Calculated properties

[DFT (r2SCAN)] trigonal Ni2HfAs2 (P-3m1): density of states within about 0.2 eV of the Fermi level = 0.546 states/eV per atom, Drude plasma energy (mean over directions) = 4.941 eV, Drude plasma energy (in the basal plane) = 4.884 eV, Drude plasma energy (along c) = 5.054 eV, resistivity times mean free path, ρλ (mean over directions) = 11.24 10⁻¹⁶ Ω m², resistivity times mean free path, ρλ (in the basal plane) = 11.31 10⁻¹⁶ Ω m²
[vdW-DF-cx] Ag4CaBi2 (R-3m): density of states within about 0.2 eV of the Fermi level = 0.192 states/eV per atom
[BLYP] orthorhombic Cu2RuW (Cmcm): density of states within about 0.2 eV of the Fermi level = 0.639 states/eV per atom
[hybrid DFT (HSE06)] hexagonal NbHfCN (P-6m2): density of states within about 0.2 eV of the Fermi level = 0.132 states/eV per atom
[r2SCAN+SOC] MgScIrCu (F-43m): density of states within about 0.2 eV of the Fermi level = 0.470 states/eV per atom
[DFT (r2SCAN)] trigonal Ir2CaO6 (P-31m): density of states within about 0.2 eV of the Fermi level = 0.514 states/eV per atom, spin polarisation near the Fermi level = -87.69 %, largest spin moment on one atom = 1.094 μB
[SG4] cubic Sn2Ti6O (Fm-3m): density of states within about 0.2 eV of the Fermi level = 1.241 states/eV per atom
[DFT (PBEsol)] orthorhombic SnPt2Sr2 (Immm): density of states within about 0.2 eV of the Fermi level = 0.532 states/eV per atom, shear modulus (Hill average) = 33.25 GPa, Young's modulus (Hill average) = 87.19 GPa, Drude plasma energy (mean over directions) = 4.018 eV, resistivity times mean free path, ρλ (mean over directions) = 18.42 10⁻¹⁶ Ω m², Poisson's ratio (Hill average) = 0.311